- rhombohedral Na2NbSbO6 (No. 146): r²SCAN (remark: doubtful) electron effective mass 0.82 electron masses
- rhombohedral Pb4SnSe3Te2 (No. 160): r2SCAN+rVV10 (remark: doubtful) electron effective mass 0.15 electron masses
- Ba3SrS6 (Imm2): GGA-PBEsol electron effective mass 0.60 electron masses
- In5Al2GaTe8 (C2): r²SCAN electron effective mass 0.35 electron masses
- cubic perovskite CsCdBr3 (No. 221): rev-vdW-DF2 electron effective mass 0.14 electron masses
- trigonal Hf3ZrSe8 (No. 164), sheet, layer count 2: r2SCAN+rVV10 electron effective mass 0.35 electron masses
- cubic NaLi3TiSe4 (No. 215): LDA electron effective mass 1.59 electron masses
- rhombohedral Mg3ZnSi4N8 (No. 166): GGA-PBE electron effective mass 0.34 electron masses
- orthorhombic ZrSiO4 (No. 26): rev-vdW-DF2 electron effective mass 1.47 electron masses
- trigonal BaNbSbO6 (No. 149): WC electron effective mass 0.63 electron masses
- Al4As3P (P-43m): RPBE electron effective mass 0.32 electron masses
- orthorhombic CdZn4STe4 (No. 44): GGA-PBE electron effective mass 0.08 electron masses
- CdZrO3 (R32): GGA-PBEsol electron effective mass 0.36 electron masses
- trigonal WSSe (No. 164), sheet, layer count 4: r2SCAN+D3(BJ) electron effective mass 0.56 electron masses
- orthorhombic Li2SeO4 (No. 63): PBE+D3(BJ) electron effective mass 0.75 electron masses
- tetragonal Sn2ZrTiO6 (No. 99): LDA electron effective mass 0.33 electron masses